DFT results

Formula	Space group	System	Functional	Result
orthorhombic Al2Fe3Mn	Cmmm	-	PBEsol	maximum first-shell Mn–neighbour separation r_max 2.444 Å
tetragonal Fe4Pt	I4/m	-	PBEsol	theoretical density 11.48 g cm⁻³; mean nearest-neighbour distance 2.476 Å; lattice parameter a 6.521 Å; c-axis lattice parameter 2.848 Å; average nearest-neighbor distance at the 14-coordinate Pt site 2.694 Å
tetragonal C4MoZr3	I4/mmm	on the lattice of Ti3MoC4	HSE06	N(E) within ~0.2 eV of E_F 0.235 states/eV per atom
orthorhombic Ge4Si5Sn	Imm2	at 4 GPa	evGW0@r2SCAN	calculated minimum vertical band gap 0.519 eV